Computed values

Formula & System & Method & Remark & Result \\
\hline
fluorinated α-Al2O3(0001) slab with 15.3 nm⁻² bridging F & recoil ejection of F from the surface, 9.549 eV recoil of the topmost F atom (2 F-Al bonds to the surface) at 25° to the outward normal, random open azimuth, 1.37 nm² supercell, 0 K, one trajectory & r2SCAN molecular dynamics & - & force pulling the F back (at 6.6 fs) 3.74 eV/Å; force pulling the F back (at 13.12 fs) 3.27 eV/Å; force pulling the F back (at 20.9 fs) 2.33 eV/Å; force pulling the F back (at 30.24 fs) 1.71 eV/Å; force pulling the F back (at 41.29 fs) 0.93 eV/Å; force pulling the F back (at 53.9 fs) 0.47 eV/Å \\
non-crystalline HfO2 bearing 6.7 OH nm⁻², then with F in place of OH at 3.3 nm⁻² & recoil ejection of F from the surface, F atom 1.93 Å below the topmost atom, with 2 F-Hf bonds to the surface, 9.932 eV recoil along the outward surface normal, 1.19 nm² cell, 0 K, single trajectory & r2SCAN molecular dynamics & the fragment may still share charge with the slab where its flight was stopped; a learned potential made the glass & force pulling the F back (at 48.13 fs) 0.76 eV/Å; force pulling the F back (at 58.63 fs) 0.56 eV/Å; force pulling the F back (at 69.13 fs) 0.34 eV/Å \\
(110) surface of tungsten, initially bare, with 14.2 fluorine atoms added per square nanometer & recoil ejection of F from the surface, single recoil event of 5.66 eV, outermost F knocked outward at 0° to the surface normal, 2 F-W bonds to the substrate, 0.85 nm² supercell at 0 K & r2SCAN molecular dynamics & - & force pulling the F back (at 7.38 fs) 3.32 eV/Å; force pulling the F back (at 16.2 fs) 2.67 eV/Å; force pulling the F back (at 25.38 fs) 1.82 eV/Å; force pulling the F back (at 39.2 fs) 0.75 eV/Å; force pulling the F back (at 55.61 fs) 0.38 eV/Å \\
α-cristobalite SiO2(101) with 4.9 F per nm² & recoil ejection of F from the surface, kick 50° from the outward normal at a random open azimuth to the F atom, which has 1 F-Si bond to the surface and is outermost, 1.63 nm² cell at 0 K, one trajectory after a recoil of 8.901 eV & r2SCAN molecular dynamics & - & force pulling the F back (at 10.42 fs) 3.71 eV/Å; force pulling the F back (at 26.93 fs) 1.12 eV/Å; force pulling the F back (at 54.54 fs) -0.15 eV/Å; force pulling the F back (at 78.94 fs) -0.01 eV/Å; force pulling the F back (at 106.19 fs) 0.04 eV/Å \\